First-principles data

TeSO4 in Cc, #9 by r2SCAN -> electron effective mass m* 0.99 m₀
CaPbVCl6 in P-31c, #163 by r²SCAN+U+rVV10 -> electron effective mass m* 1.30 m₀
InSeF in C2/m by r²SCAN+rVV10 -> electron effective mass m* 0.25 m₀
KNa2FeH6 in P-1, #2 by r2SCAN -> electron effective mass m* 5.20 m₀
CoPtTaO6 in P42nm, #102 by r²SCAN+U -> electron effective mass m* 0.76 m₀
LiEuBS3 in Pnma, #62 by r2SCAN -> electron effective mass m* 1.10 m₀
LiAgPtCl6 in P-31c, #163 by r2SCAN -> electron effective mass m* 2.20 m₀
wurtz-stannite Ag2CdGeS4 by r2SCAN -> electron effective mass m* 0.18 m₀
HfAuGa in F-43m by r2SCAN -> electron effective mass m* 0.45 m₀
C6H12MgO14P2 in P-1, #2 by r²SCAN+rVV10 -> electron effective mass m* 4.00 m₀
Li2Sc2ZrSe6 in C2/m, #12 by r2SCAN -> electron effective mass m* 0.60 m₀
CrTi6O12 in P-1, #2 by r²SCAN+U -> electron effective mass m* 11.00 m₀
MgFeB14 in Imma, #74 by r2SCAN -> electron effective mass m* 0.54 m₀
Ca10(AsO4)6Se in P-3 by r2SCAN -> electron effective mass m* 0.47 m₀
C6H10F6N2Si in P2/c, #13 by r²SCAN+rVV10 -> electron effective mass m* 3.00 m₀
HfGeSe4 in Cmc21, #36 by r²SCAN+rVV10 -> electron effective mass m* 0.49 m₀
Pb2SmAl3O8 in Pn-3m, #224 by r2SCAN -> electron effective mass m* 0.79 m₀
Hf2(AsO4)2(SO4) in Cc, #9 by r2SCAN -> electron effective mass m* 1.50 m₀
LiTlTcBr6 in P-31c, #163 by r²SCAN+rVV10 -> electron effective mass m* 5.30 m₀
CsLiPuO3 in P21/m by r2SCAN -> electron effective mass m* 14.00 m₀
CsLaFeZr6Cl18 in P-31c, #163 by r²SCAN+rVV10 -> electron effective mass m* 7.80 m₀
Cs2CdThO4 in P2/m, #10 by r2SCAN -> electron effective mass m* 0.38 m₀
K3Bi2PuTe6 in C2/m, #12 by r²SCAN+rVV10 -> electron effective mass m* 30.00 m₀
Cs3DyEr2Te6 in C2/m, #12 by r²SCAN+rVV10 -> electron effective mass m* 0.44 m₀